[r2SCAN] Pb2TeS (R-3m): frequency of the lowest Γ-point optical mode (negative values denote imaginary frequencies) = 15.57 cm-1
[PBE] Pt8GeSi7 (Pm), +2.4% biaxial strain in the (001) plane, other dimensions held: D(E) averaged from about 0.4 eV below to about 0.4 eV above EF = 0.283 states/eV per atom, energy difference ΔE with respect to the unstrained lattice = 19.55 meV atom⁻¹, half-trace of the in-plane stress tensor (compression negative) = 8.010 GPa
[B3LYP] In2AlAs2Sb (P3m1) (remark: doubtful: the run may have ended in a false, metastable or unconverged electronic or spin state): calculated VBM–CBM gap = 0.42 eV
[PBEsol] Zr3ScN (Cmcm): D(E) averaged from about 0.2 eV below to about 0.2 eV above EF = 0.652 states/eV per atom
[PBEsol] Ge3Si3N8 (C2), under biaxial strain of +1% in the (010) plane: calculated minimum vertical band gap = 2.936 eV
[PBE] Cs2Zn2Cl3Br3 (P-6m2) (remark: doubtful): orientationally averaged effective hole mass (harmonic average) = 1.068 m0
[TPSS] Ca3Cu2O4Cl2 (I4/mmm), under biaxial strain of +1% in the (001) plane (remark: doubtful): D(E) averaged from about 0.4 eV below to about 0.4 eV above EF = 0.151 states/eV per atom
[MACE-MPA-0 (machine-learned potential)] NbWCo4 (F-43m), +1.5% [001] uniaxial strain: V/N = 12.4 Å³ per atom